First-principles data

* CaIn4Sb2 (space group C2/m): HSE ΔE<sub>f</sub> -0.22 eV per atom
* AuSr<sub>2</sub>P (space group R3m): PET-MAD-S 1.6 (machine-learned potential) ΔE<sub>f</sub> -1.01 eV per atom